DFT results

With r2SCAN+U, we obtain for Mg3ZnV8O16 in C2 a nearest neighbours (Mg–O) of 1.96 Å, a nearest neighbours (Zn–O) of 1.96 Å and a nearest neighbours (V–O) of 2.00 Å.

With r2SCAN+rVV10, we obtain for BaIn4Bi2 in P42/mnm a nearest neighbours (In–In) of 3.09 Å, a nearest neighbours (In–Bi) of 3.12 Å and a nearest neighbours (Ba–Bi) of 3.73 Å.

With r2SCAN, we obtain for RuRhSi2 in Cm a nearest neighbours (Rh–Si) of 2.43 Å and a nearest neighbours (Ru–Si) of 2.46 Å.

Calculations on Bi2FeF11 in Ibam with r2SCAN+U yield a nearest neighbours (Fe–F) of 1.88 Å and a nearest neighbours (Bi–F) of 2.07 Å.

Calculations on Hf2SnSb3 in P-4m2 with r2SCAN yield a nearest neighbours (Sn–Sb) of 2.87 Å and a nearest neighbours (Hf–Sb) of 3.02 Å.

With r2SCAN, we obtain for Fe2CoPdN in P4/mmm a nearest neighbours (Co–N) of 1.88 Å, a nearest neighbours (Fe–N) of 1.93 Å and a nearest neighbours (Fe–Pd) of 2.70 Å.

With r2SCAN, we obtain for Sr2RhCu in Amm2 a nearest neighbours (Rh–Cu) of 2.45 Å, a nearest neighbours (Sr–Rh) of 3.07 Å and a nearest neighbours (Sr–Cu) of 3.08 Å.

Calculations on Sc2Co3 in Immm with r2SCAN yield a nearest neighbours (Co–Co) of 2.28 Å and a nearest neighbours (Sc–Co) of 2.73 Å.